- Si, Mnᵢ, charge +1, spin 2, about C3v symmetry, nucleus: Si with 4 Si at 2.35 to 2.43 Å and 1 Mn at 2.40 Å, 2.4 Å from the atom with the most spin: HSE06 spin density integrated over the atom's Voronoi cell 0.037 electrons, local s-channel spin population (PAW-sphere projection) -0.006 electrons, integrated p spin density inside the atomic PAW sphere 0.014 electrons, d-projected spin magnetization within the atom's PAW sphere -0.002 electrons
- a-InGaZnO₄ (low density, 5.53 g/cc), O atom (neighbours In at 2.06 Å (which has 6 O), In at 2.12 Å (5 O), In at 2.13 Å (6 O); 3.21 Å from the defect) at an O vacancy (charge +1; the missing O was bonded to 3 In and 1 Ga; nearest metals In at 1.7 Å, Ga at 2.0 Å, In at 2.5 Å, In at 2.5 Å and Zn at 3.3 Å): LAK on r2SCAN geometries (remark: not checked against measurements; a learned potential made the glass; this form is never the stable one in HSE06) ¹⁷O isotropic hyperfine coupling constant -37.8 MHz, smallest-magnitude principal component of the oxygen-17 hyperfine interaction -28.9 MHz, ¹⁷O hyperfine principal value (intermediate in magnitude) -29.3 MHz, ¹⁷O hyperfine tensor eigenvalue of greatest magnitude -55.3 MHz
- amorphous ZrO2, reaction Zr-O + NH3 → Zr-NH2 + H-O of one molecule with one Zr-O bond, lowest found in a search over such bonds: r2SCAN on r2SCAN+rVV10 geometries (remark: the same calculation in r2SCAN+rVV10 missed its lab check on reaction energies; a learned potential made the glass; the search is unsure in glasses with a metal; the attacked bond doesn't fully break) reaction energy relative to the gas-phase molecule and the pristine glass (negative = exothermic) 0.17 eV
- SiO₂(101) (α-cristobalite, single SiOH: 4.9 nm⁻²), surface O atom (bonded to Si, and to Ga of the adsorbate; 0.3 Å below the adsorbate-free surface's top heavy atom) beside the adsorbed product of the step Ga-O-H* + Hf(NMe2)4 → Ga-O-Hf(NMe2)3* + HNMe2 (earlier: GaMe3 binds at O-H and loses Me as CH4, then H2O replaces the grafted group's Me with OH, releasing CH4 (twice)), coverage = 0.61/nm2: HSE06 ΔSCF on r2SCAN+rVV10 geometries (remark: its lab check passed, but had no case like this; the product may have lower forms) O 1s binding energy (referenced to the vacuum level of the adsorbate-free surface, calibrated to one measured line) 536.86 eV, ΔE_B(O 1s) relative to the substrate line -1.09 eV